DFT results

Formula; Space group; Functional; Remark; Magnetic moment [μB/atom]
Bi1 La2 Te1; R3̄m, no. 166; r2SCAN+rVV10; -; 0.00
Ge2 Pt5 Rb1; Immm, no. 71; r²SCAN; -; 0.00
C3 Tl2 Zr5; R3̄m, no. 166; r²SCAN; -; 0.00
Ca2 O3 V1; P3̄m1, no. 164; r2SCAN+rVV10; -; 0.00
Mo5 O72 Se1 Y36; P1̄, no. 2; r²SCAN; -; 0.00
Al3 Pd1 Sr2; Cm, no. 8; r²SCAN; -; 0.00
Sc6AuZn5; Cmmm; r²SCAN; -; 0.00
Cu2HgSnS4; I-42m; r2SCANh; -; 0.00
rhombohedral Bi₂Te₃; -; optB86b-vdW; -; 0.00
Ba1 Ge3 Pt1; I4mm, no. 107; r²SCAN; -; 0.00
As1 La1 N1 Ni2; Cmcm, no. 63; r²SCAN; -; 0.00
Ce1 O1 Sb1 Zn1; P4/nmm, no. 129; r²SCAN; the magnetic order is undecided; 0.25
Ca8La8Co7PdNb8O48; P1; r2SCAN+U; -; 0.04
Ba16 Mo8 Ni1 O48 Sc7; Fmmm, no. 69; r2SCAN+U; -; 0.00
C2 Nb1 Ta2; R3̄m, no. 166; GGA-PBEsol; -; 0.00
As2 Ni4 Y1; P4₂/mnm, no. 136; r²SCAN; -; 0.00